Simulation summary

According to r²SCAN shifted to the HSE06 gap, Mg2HF3 (Amm2) has a static index of refraction (electronic only) of 1.46, an electronic part of the relative permittivity (ε_el) of 2.13, a 589 nm refractive index of 1.47, a birefringence in the long-wavelength limit of 0.045, a refractive-index anisotropy at 589 nm of 0.048 and an Abbe number V_d of 64.

According to DFT (r2SCAN), orthorhombic Hf4RhN2 (Cmcm) has an unscreened Drude plasma frequency ħω_p of 3.58 eV, a minimum Drude plasma frequency over polarization directions of 2.17 eV, a lowest plasmon energy ħω_pl of 18.22 eV, a −Re(ε)/Im(ε) at a wavelength of 633 nm of 0.16, a solar absorptance at zero transmittance of 46 % and a light transmittance τ_v of a 10 nm layer of 36 %.

At the DFT (r2SCAN) level, orthorhombic La4SiN2 (Cmcm) shows an interband part of Im ε(ω) at a photon energy of 3 eV of 11 and an interband part of Im ε(ω) at a photon energy of 5 eV of 6.3.

According to DFT (r2SCAN), cubic CaAcZnGa (F-43m) has an unscreened Drude plasma frequency ħω_p of 3.77 eV, a lowest plasmon energy ħω_pl of 11.53 eV, a −Re(ε)/Im(ε) at a wavelength of 633 nm of 0.12, a solar absorptance at zero transmittance of 37 %, a light transmittance τ_v of a 10 nm layer of 17 % and an absorptive part ε_2 of the interband dielectric function averaged from 800 to 2500 nm of 34.

At the DFT (r2SCAN) level, orthorhombic Zr2O (Pnnm) shows a real part of the dielectric function at 633 nm of 3.8 and an ε_2 at 633 nm of 15.

At the r²SCAN+U level, rhombohedral Rb2Pu3ZrO12 (R-3) shows a modulus of the Pu atomic spin moment with SO coupling of 1.80 Bohr magnetons and a total m_s (with SOC) of 5.74 μB per formula unit.

According to r²SCAN+rVV10, triclinic HgZn2In2I6 (P-1) has an E_hull of 41 meV per atom, a cohesive energy E_c of 2.16 eV/atom, a crystal density of 5.42 g/cm^3 and a formation energy per atom including spin-orbit coupling of -0.495 eV/atom.

According to DFT (r2SCAN), orthorhombic Zr2Cu5Al (Pbam) has a L* of 79, a CIELAB a* of 1, a b* of 5 and a chroma C* of 6.

At the DFT (r2SCAN) level, tetragonal ZrTiGa6 (P4/mmm) shows a number of 4d electrons per zirconium atom in filled states of 3.3, a normalized first moment of the occupied Zr 4d projected density of states about E_F of -3.03 eV, a number of 3d electrons per titanium atom in filled states of 3.0, a normalized first moment of the occupied Ti 3d projected density of states about E_F of -2.25 eV, a number of 4s electrons per gallium atom in filled states of 1.1 and a normalized first moment of the occupied Ga 4s projected density of states about E_F of -6.93 eV.

According to r²SCAN+rVV10, monoclinic Cs3Np2ZrSe6 (C2/m) has a mean atomic volume of 32.0 Å3/atom.

At the DFT (r2SCAN) level, Mg2FePt5 (Pbam) (remark: metallic, and in good metals electrons carry most of the heat) shows a bulk-to-shear modulus ratio of 2.65, a longitudinal sound velocity of 4.33 km/s, a v_t of 2.17 km/s, a Debye velocity of 2.43 km/s, a Debye temperature (Θ_D) of 294 K and an amorphous limit of the lattice thermal conductivity of 0.79 W/mK.

At the DFT (r2SCAN) level, monoclinic Co2Mn3S8 (C2/m) shows an electron DOS effective mass of 1.4 mₑ, an effective conduction band density of states (300 K) of 4.2e+19 per cm³, a ΔE to next CB (same spin) of 0.10 eV, an effective mass of holes of 2.0 mₑ, a valence-band density-of-states effective mass of 5.1 mₑ and an effective density of states at the valence band edge at 300 K of 2.9e+20 per cm³.

According to r²SCAN+rVV10, triclinic USnBr6 (P-1) has an elastic constant C44 of 4.6 GPa, an elastic constant C55 of 4.6 GPa, an elastic constant C66 of 3.6 GPa, an elastic constant C14 of 0.4 GPa, an elastic constant C15 of 0.5 GPa and an elastic constant C16 of -0.5 GPa.

At the DFT (r2SCAN) level, rhombohedral Ta8O13(SO4)8 (R-3) shows a mean atomic volume of 13.5 Å3/atom.

At the r²SCAN+rVV10 level, rhombohedral Ag6InCl12 (R-3) shows a N_4d(E_F) of Ag in states/(eV·Ag atom) of 0.38, a N_5s(E_F) of In in states/(eV·In atom) of 0.002, a N_5p(E_F) of In in states/(eV·In atom) of 0.003 and a N_3p(E_F) of Cl in states/(eV·Cl atom) of 0.27.

At the DFT (r2SCAN) level, tetragonal Sc2MgRh4Al (P4/mmm) shows an interband part of Im ε(ω) at a photon energy of 0.5 eV of 56, an interband part of Im ε(ω) at a photon energy of 0.75 eV of 49, an interband part of Im ε(ω) at a photon energy of 1 eV of 37, an interband part of Im ε(ω) at a photon energy of 1.25 eV of 33, an interband part of Im ε(ω) at a photon energy of 1.5 eV of 25 and an interband part of Im ε(ω) at a photon energy of 2 eV of 13.

According to DFT (r2SCAN), tetragonal Sc2RuPdC (P4/mmm) has a real part of the dielectric function at 633 nm of -2.9 and an ε_2 at 633 nm of 9.9.

According to r²SCAN+U, triclinic ZnFeP2O7 (P-1) has an elastic constant C44 of 44.2 GPa, an elastic constant C55 of 55.1 GPa, an elastic constant C66 of 65.9 GPa, an elastic constant C14 of 6.0 GPa, an elastic constant C15 of 25.2 GPa and an elastic constant C16 of 1.6 GPa.

At the DFT (r2SCAN) level, tetragonal BaPtGaSn2 (I4mm) shows a bulk elastic modulus of 68 GPa.

According to DFT (r2SCAN), MgCdS2 (R3m) has an electron DOS effective mass of 0.22 mₑ, an effective conduction band density of states (300 K) of 2.6e+18 per cm³, an energy offset of the second conduction band from the first of 2.05 eV, an effective mass of holes of 0.98 mₑ, a valence-band density-of-states effective mass of 2.4 mₑ and an effective density of states at the valence band edge at 300 K of 9.1e+19 per cm³.

At the DFT (r2SCAN) level, monoclinic Sr2Ag2In3 (C2/m) shows a worst-axis ρ_0λ of 29.4 ×10⁻¹⁶ Ω m².

According to r²SCAN+rVV10, tetragonal BaGe2As2 (P42mc) has a main component V_zz of the EFG tensor at As of -21.0 ×10²¹ V/m², an As-site field-gradient asymmetry parameter of 0.49, an unsigned quadrupole coupling constant (QCC) of As of 158 MHz and a highest-frequency As NQR line of 81.9 MHz.

According to r²SCAN+rVV10, Rb2NaLaBr6 (P21/c) has an energy separation ΔE to the next valence band of 0.00 eV.

At the r²SCAN with spin–orbit coupling level, K2Sn2Si2O7 (P-3m1) shows a r2SCAN band gap with spin-orbit coupling of 2.83 eV.